According to GGA-PBE, ordered Al0.25Ga0.75P in P-43m has a highest zone-centre vibration of the computed cell of 417.3 cm⁻¹ and an energy of mixing from AlP and GaP in the F-43m structure of 2.277 meV/atom.

At the GGA-PBEsol level, ordered Hg0.5Cd0.5S in P6_3mc shows a volume of 25.2 Å³ per atom.